Calculated properties

CoPd [P3m1], +1.2% uniaxial deformation along [0001]; EAM (force field); atomic volume 13 Å^3/atom
ZrSn₃S₈ [C2/m]; MACE-MPA-0+D3(BJ) (machine-learned potential); atomic volume 22 Å^3/atom
Hf₃NbFe₈ [P3m1]; SevenNet-l3i5 (machine-learned potential); atomic volume 14 Å^3/atom
Cd₃ZnS₂Se₂ [Cmm2]; HSE06@PBE; calculated band-gap energy 1.8 eV